Simulation summary

(2×2)-O/Ru(0001) (0.25 ML, hcp hollow), surface Ru atom (bonded to H, O and 9 Ru; 1.1 Å below the adsorbate-free surface's top heavy atom) beside the adsorbed product of the step Ru(EtCp)2 → C14H17Ru* + H* (Ru(EtCp)2 dissociates at a C-H bond of an ethyl's CH3), adsorbate coverage of 0.99 per nm²; PBEsol ΔSCF on r2SCAN+rVV10 geometries (remark: its lab check passed, but had no case like this; the product may have lower forms); core-level Ru 3d5/2 binding energy (from the Fermi level, calibrated to one measured line) 279.97 eV; core-level Ru 3d5/2 binding-energy shift (relative to the substrate's own line) -0.02 eV